Crystal & Case & Theory & Remark & Zn 1s binding energy shift without final-state effects, relative to the Zn average in the defect-free film [eV] & Initial-state contribution to the Zn 1s binding energy shift, referenced to the same atom with no defect present [eV] \\
\hline
amorphous InGaZnO4 with a low mass density of 5.24 g cm⁻³ & Zn atom (bonded to 4 O; 3.42 Å from the defect) at an O vacancy (charge +2; the missing O was bonded to 2 Ga and 1 Zn; nearest metals Ga at 2.3 Å, Ga at 2.8 Å, Zn at 3.4 Å and In at 4.0 Å) & DFT (r2SCAN) & not checked against measurements; a learned potential made the glass; without the cell's charged background, about 0.2 eV higher per unit of positive charge; with the core hole its sign may differ & -0.22 & -0.14 \\